## clean TiN(100), O atom (bonded to H and C; donating an H bond to N) of intact adsorbed HCOOH, coverage = 0.86/nm2
PBEsol ΔSCF on r2SCAN+rVV10 geometries results
remark: its lab check passed, but had no case like this; at best metastable, as a reacted form is lower
core-level O 1s binding energy (from the Fermi level, calibrated to one measured line): 533.32 eV

## α-cristobalite SiO2(101) with 4.9 single silanols per nm², surface O atom (bonded to H and Si; donating an H bond to O; 0.3 Å below the surface's top heavy atom; one of 8 alike)
HSE06 ΔSCF on r2SCAN+rVV10 geometries results
remark: its lab check passed, but had no case like this
core-level O 1s binding energy (from the vacuum level, calibrated to one measured line): 538.51 eV
core-level O 1s binding-energy shift (relative to the substrate's own line): 0.55 eV

## amorphous Al<sub>2</sub>O<sub>3</sub> with 7.2 OH groups/nm², surface O atom (bonded to 2 Al; accepting an H bond from N; 2.4 Å below the adsorbate-free surface's top heavy atom) beside reacted Mo(NMe2)4 (turned into C8H25MoN4 (with H from the slab, on O)), coverage = 0.90/nm2
HSE06 ΔSCF on r2SCAN+rVV10 geometries results
remark: its lab check passed, but had no case like this; one small patch, and a learned potential made the glass; the surface is metastable, as it has a lower form; other products may be lower
core-level O 1s binding energy (from the vacuum level of the adsorbate-free surface, calibrated to one measured line): 535.30 eV
core-level O 1s binding-energy shift (relative to the substrate's own line): -0.69 eV

## amorphous InGaZnO<sub>4</sub> with 6.9 OH groups/nm², surface O atom (bonded to H and Ga, and to Hf of the adsorbate; 1.0 Å below the adsorbate-free surface's top heavy atom) beside the adsorbed product of the step O-H* + Hf(NMe2)4 → O-Hf(NMe2)3* + HNMe2, coverage = 0.86/nm2
HSE06 ΔSCF on r2SCAN+rVV10 geometries results
remark: its lab check passed, but had no case like this; one small patch, and a learned potential made the glass; the surface is metastable, as it has a lower form; the product may have lower forms
core-level O 1s binding energy (from the vacuum level of the adsorbate-free surface, calibrated to one measured line): 536.19 eV
core-level O 1s binding-energy shift (relative to the substrate's own line): 1.66 eV